First-principles data

1. low-cristobalite SiO2(101) carrying 4.9 single (Q³) SiOH groups per 100 Å², reaction Ge-O-H* + SiCl4 → Ge-O-SiCl3* + HCl (next cycle's ligand exchange; following O-H* + GeCl4 → O-GeCl3* + HCl and then O-GeCl3* + H2O → O-GeCl2(OH)* + HCl and then O-GeCl2(OH)* + H2O → O-GeCl(OH)2* + HCl and then O-GeCl(OH)2* + H2O → O-Ge(OH)3* + HCl; the grafted Ge is bonded to one O of the surface), 1.63 nm² cell: HSE06-D3(BJ)//r²SCAN+rVV10 with a CCSD(T) cluster correction (remark: r2SCAN+rVV10 missed its lab check on barriers; a lower path may exist) activation barrier (from the adsorbed state) 0.93 eV, transition-state energy (relative to the separated reactants) 0.45 eV, reverse barrier (from the adsorbed products) 1.30 eV, overall barrier (largest rise from any state to a later one, desorption included) 0.93 eV
2. otherwise hydrogen-terminated Ge(001) 2x1 surface, reaction SnH3* + H* → SnH2* + H2(g) (elimination from an adsorbed fragment; the group's H leaves with the other site's H) at the two atoms of one dimer (Ge-SnH3 and Ge-H), 2.56 nm² cell: HSE06-D3(BJ)//r²SCAN+rVV10 with a CCSD(T) cluster correction (remark: not checked against measurements) activation barrier 1.76 eV